Simulation summary

- Al3PAs2 (Imm2), on the lattice of Ga3PAs2: GFN1-xTB (tight binding) bulk elastic modulus 41 GPa
- AlHf2VO8 (I-4), +1.2% biaxial strain in the (001) plane: GGA-PBE V/N 10.7 Å³ per atom
- BaCaTi2O6 (P4/mmm), -0.75% biaxial strain in the (001) plane: GGA-PBEsol V/N 11.9 Å³ per atom
- PtMn (P4/mmm): BLYP density of states N(E) averaged over approximately EF ± 0.4 eV 0.559 states/eV per atom, maximum atom-resolved spin moment 3.567 Bohr magnetons [measured: ordered moment 4.3 μB (tetragonal, for Mn, 290 K)]
- AsNbS4 (P-6m2): optB88-vdW density of states N(E) averaged over approximately EF ± 0.2 eV 0.684 states/eV per atom
- BiSbSe3 (Cm): PBE+D3(BJ) computed smallest direct gap 0.257 eV
- Cd5ZnS5Se (P2): DFT-LDA computed electronic band gap 0.83 eV
- CrAl2B6 (R-3m): GGA-PBE V/N 8.1 Å³ per atom